Computed values

Ni8Cu (I4/mmm), (110) surface, 5.2 Å film / r2SCAN / near-Fermi-level density of states (DOS, window half-width ≈ 0.2 eV) 1.189 states/eV per atom / spin polarisation near the Fermi level -77.80 % / largest single-site spin moment (m_max) 0.863 μB
monoclinic YCu6Ga6 (C2/m), Si_Ga defect (site 3 of 3), sublattice concentration 1/12 / PBEsol / near-Fermi-level density of states (DOS, window half-width ≈ 0.4 eV) 0.259 states/eV per atom
(100)-oriented tetragonal ZrNbN surface (P4/nmm), d_slab = 4.9 Å / r2SCAN / WF 3.18 eV
monoclinic Ba3Ga4Si2 (C2/m), V_Si^0 defect, 27 atoms/cell / PBEsol / near-Fermi-level density of states (DOS, window half-width ≈ 0.4 eV) 0.584 states/eV per atom